An O atom (bonded to 1 In and 3 Zn; 3.48 Å from the defect) at interstitial H (charge +1; as a hydroxyl; nearest metals Zn at 2.4 Å, In at 2.6 Å, In at 2.7 Å, Zn at 2.9 Å and Zn at 3.0 Å) in amorphous InGaZnO4 (cooled at 3 K/ps) was studied in LAK on r2SCAN geometries (remark: such values missed their lab check; a learned potential made the glass), where its ¹⁷O quadrupole coupling C_Q (eQV_zz/h) equals -1.58 MHz.